formula & method & O-O distance [Å] \\
\hline
gaseous O2 & PBE0-D3(BJ) & 1.19 \\